Calculated properties

According to LDA, GeSi4C5 [I-4m2] (+2.4% uniaxial strain along [110], other dimensions held) has a strain energy per atom of 7.429 meV atom⁻¹ and a uniaxial normal stress (compression negative) of 9.495 GPa.
At the PBE level, Hg3Cd5S7Se [R3m] (uniaxial strain ε = +1.5% along [0001]) shows a strain energy per atom of 1.182 meV atom⁻¹ and a uniaxial normal stress (compression negative) of 0.958 GPa.
According to MACE-MPA-0 (machine-learned potential), Pb2CGe [P6_3mc] (uniaxial strain ε = +1.2% along [1-100]) has a strain energy per atom of 0.494 meV atom⁻¹ and a uniaxial normal stress (compression negative) of 0.538 GPa.
At the PET-OMat-S (machine-learned potential) level, MnCu3 [Pmmm] (under biaxial strain of -1.5% in the (001) plane) (remark: doubtful: it relaxed to a cell whose proportions differ from the given one's by over 8%) shows a strain energy per atom of 2.777 meV atom⁻¹ and a mean in-plane stress (negative in compression) of -2.356 GPa.
At the PET-OMat-S+D3(BJ) (machine-learned potential) level, InNaSe2 [R-3m] (uniaxial [1-100] strain of +2.4%, laterally clamped) shows a strain energy per atom of 3.561 meV atom⁻¹ and a uniaxial normal stress (compression negative) of 1.948 GPa.
According to MACE-MPA-0 (machine-learned potential), Be2Cr [P63/mmc] (-2.4% biaxial strain in the (10-10) plane, other dimensions held) has a strain energy per atom of 12.01 meV atom⁻¹ and a mean in-plane stress (negative in compression) of -9.276 GPa.
According to PET-OMat-S (machine-learned potential), In5P2As3 [Imm2] (under biaxial strain of +0.75% in the (010) plane) has a strain energy per atom of 1.077 meV atom⁻¹ and a mean in-plane stress (negative in compression) of 0.794 GPa.
According to PET-OMAD-S+D3(BJ) (machine-learned potential), HfPtS4 [P2/m] (-1% biaxial strain in the (100) plane) has a strain energy per atom of 1.597 meV atom⁻¹ and a mean in-plane stress (negative in compression) of -1.423 GPa.
At the PET-OMat-S+D3(BJ) (machine-learned potential) level, Cd3SeTe2 [Imm2] (under biaxial strain of +0.75% in the (001) plane) shows a strain energy per atom of 0.419 meV atom⁻¹ and a mean in-plane stress (negative in compression) of 0.269 GPa.
According to PBE, Ti2WTa4C7 [Cm] (under biaxial strain of -1.6% in the (001) plane) has a strain energy per atom of 11.35 meV atom⁻¹ and a mean in-plane stress (negative in compression) of -10.59 GPa.
According to PET-MAD-S 1.6 (machine-learned potential), NaKH2Te2 [Pm] (uniaxial strain ε = +1.2% along [010]) has a strain energy per atom of 0.129 meV atom⁻¹ and a uniaxial normal stress (compression negative) of 0.142 GPa.
According to PET-OMAD-S (machine-learned potential), Ta2Si [I4/mcm] (+0.5% biaxial strain in the (001) plane) has a strain energy per atom of 0.723 meV atom⁻¹ and a mean in-plane stress (negative in compression) of 1.456 GPa.
According to PET-OMat-S (machine-learned potential), 27R-SiC [R3m] (-0.5% biaxial strain in the (0001) plane) has a strain energy per atom of 0.952 meV atom⁻¹ and a mean in-plane stress (negative in compression) of -2.953 GPa.
At the SCAN level, anatase titanium dioxide (uniaxial strain ε = -2% along [110]) shows a strain energy per atom of 2.869 meV atom⁻¹ and a uniaxial normal stress (compression negative) of -3.529 GPa.
At the MACE-MPA-0 (machine-learned potential) level, C40 niobium disilicide [P6_422] (-3.6% biaxial strain parallel to (0001), zero out-of-plane strain) shows a strain energy per atom of 63.46 meV atom⁻¹ and a mean in-plane stress (negative in compression) of -21.20 GPa.
At the r2SCAN+D3(BJ) level, selenium [P3_121] (+2% biaxial strain parallel to (0001), zero out-of-plane strain) (remark: doubtful: it relaxed to a cell whose proportions differ from the given one's by over 8%) shows a strain energy per atom of 1.027 meV atom⁻¹ and a mean in-plane stress (negative in compression) of 0.507 GPa.
At the PET-OMAD-S (machine-learned potential) level, RhRu5 [Pmm2] (uniaxial strain ε = +3% along [100]) shows a strain energy per atom of 16.36 meV atom⁻¹ and a uniaxial normal stress (compression negative) of 12.73 GPa.
At the MACE-MPA-0 (machine-learned potential) level, NiFe3B2 [Fmm2] (uniaxial strain ε = -1% along [001]) shows a strain energy per atom of 0.996 meV atom⁻¹ and a uniaxial normal stress (compression negative) of -3.592 GPa.
According to PET-OMat-S (machine-learned potential), FeNi [C2/m] (under biaxial strain of +0.75% in the (100) plane) has a strain energy per atom of 1.264 meV atom⁻¹ and a mean in-plane stress (negative in compression) of 2.415 GPa.
According to PET-OMAD-S (machine-learned potential), SiGe [P3m1] (+1.5% biaxial strain in the (0001) plane, other dimensions held) has a strain energy per atom of 5.487 meV atom⁻¹ and a mean in-plane stress (negative in compression) of 2.675 GPa.
At the PBE+D3(BJ) level, potassium fluoride [Fm-3m] (uniaxial [001] strain of +2%, laterally clamped) shows a strain energy per atom of 1.522 meV atom⁻¹ and a uniaxial normal stress (compression negative) of 1.223 GPa.
At the PET-OMat-S (machine-learned potential) level, ZnBeSeTe [P3m1] (under biaxial strain of -0.75% in the (0001) plane) shows a strain energy per atom of 1.050 meV atom⁻¹ and a mean in-plane stress (negative in compression) of -0.975 GPa.
At the PET-OMat-S (machine-learned potential) level, cubic cesium lead chloride [Pm-3m] (+1.6% biaxial strain parallel to (111), zero out-of-plane strain) shows a strain energy per atom of 2.737 meV atom⁻¹ and a mean in-plane stress (negative in compression) of 0.700 GPa.
At the PBEsol level, SnZrHf2O8 [P1] (uniaxial strain ε = +0.8% along [001]) shows a strain energy per atom of 0.468 meV atom⁻¹ and a uniaxial normal stress (compression negative) of 1.829 GPa.
According to GFN1-xTB (tight binding), Ti5ZrN6 [C2/m] (uniaxial [100] strain of +1.5%, laterally clamped) has a strain energy per atom of 2.907 meV atom⁻¹ and a uniaxial normal stress (compression negative) of 5.435 GPa.
According to PBE+D3, B3N2P [Imm2] (shear strain of +4.5% between the [001] and [100] directions) has a strain energy per atom of 13.39 meV atom⁻¹ and a shearing stress of 12.31 GPa.
According to PET-OMAD-S+D3(BJ) (machine-learned potential), LiSbO2 [Pmma] (+3% biaxial strain in the (001) plane, other dimensions held) (remark: doubtful: it relaxed to a cell whose proportions differ from the given one's by over 8%) has a strain energy per atom of 12.86 meV atom⁻¹ and a mean in-plane stress (negative in compression) of 5.421 GPa.
At the SevenNet-0 (machine-learned potential) level, FeCrO3 [R3c] (under biaxial strain of -1% in the (0001) plane) shows a strain energy per atom of 1.640 meV atom⁻¹ and a mean in-plane stress (negative in compression) of -2.538 GPa.
According to PBEsol, BiInAu3 [P2/m] (under biaxial strain of -1% in the (001) plane) (remark: doubtful) has a strain energy per atom of 1.034 meV atom⁻¹.
At the PET-OMat-S (machine-learned potential) level, Au3Pd2Pt2Rh [P2/m] (under biaxial strain of -3% in the (001) plane) shows a strain energy per atom of 26.29 meV atom⁻¹ and a mean in-plane stress (negative in compression) of -9.377 GPa.
According to PBEsol, ZnMg3O4 [Pmmm] (uniaxial strain ε = -2% along [100]) has a strain energy per atom of 3.584 meV atom⁻¹ and a uniaxial normal stress (compression negative) of -6.074 GPa.
According to rigid-ion Morse (force field), cubic STO [Pm-3m] (+1.5% biaxial strain parallel to (001), zero out-of-plane strain) has a strain energy per atom of 6.115 meV atom⁻¹ and a mean in-plane stress (negative in compression) of 5.193 GPa.